First-principles data

CuAl2-type NiTa₂, Li_Ni, 1 of 8 replaced
functional: hybrid DFT (HSE06)
remark: doubtful: it includes the strain energy of another functional's geometry
substitutional energy: 2.55 eV

orthorhombic As₄B₂In₃P (space group Imm2), (1 0 0) face, film thickness 7.6 Å
functional: hybrid DFT (HSE06)
remark: doubtful: it includes the strain energy of another functional's geometry
E_surf: 0.39 J/m^2

tetragonal BBe₄ (space group P4/nmm), (1 0 0) face, film thickness 10.0 Å
functional: hybrid DFT (HSE06)
computed energy gap: 0.00 eV

monoclinic As₅In₇Sb₂ (space group C2/m), Sn_Sb, 1 of 4 replaced
functional: rev-vdW-DF2
remark: doubtful: it includes the strain energy of another functional's geometry
substitutional energy: 0.14 eV

tetragonal In₅La₄Y (space group P4/mmm)
functional: DFT (PBEsol)
remark: without LO-TO splitting
top zone-centre optical mode: 138 cm⁻¹

tetragonal Co₃Sc₄Zn (space group P4/mmm), Al_Zn, 1 of 4 replaced
functional: DFT (r2SCAN)
cell parameter a: 3.183 Å
unit-cell parameter c: 12.94 Å
average of the 14 shortest interatomic distances from the doping site: 3.041 Å
change in cell volume per atom: 0.466 %

tetragonal Co₅Ga₄Mg (space group P4/mmm)
functional: r2SCAN+rVV10
remark: doubtful: it includes the strain energy of another functional's geometry
formation energy: -0.12 eV/atom

cubic Ge₆Os₇Sc₄ (space group Im3̄m), Mg_Sc, 1 of 8 replaced
functional: DFT (PBEsol)
density of states N(E) averaged over approximately EF ± 0.4 eV: 0.745 states/eV per atom

orthorhombic AlCaGaZn₂ (space group Imm2), (1 0 0) face, film thickness 6.1 Å
functional: vdW-DF-cx
E_vac − EF: 3.32 eV

Ti2Sn (space group Cmcm), (001) surface, 11.1 Å film
functional: BEEF-vdW
density of states N(E) averaged over approximately EF ± 0.2 eV: 1.528 states/eV per atom

tetragonal Bi₂Ca₅O₂ (space group P4/mmm)
functional: DFT (PBEsol)
hole effective mass mh* harmonically averaged over directions: 0.174 mₑ
VRH shear modulus G: 34.30 GPa
polycrystalline Young's modulus (Hill): 85.12 GPa
elastic stiffness c11: 89.95 GPa
elastic stiffness c12: 54.00 GPa
elastic stiffness c13: 25.30 GPa

monoclinic HfTe₃ (space group P2₁/m)
functional: r2SCAN+D3(BJ)
density of states N(E) averaged over approximately EF ± 0.4 eV: 0.298 states/eV per atom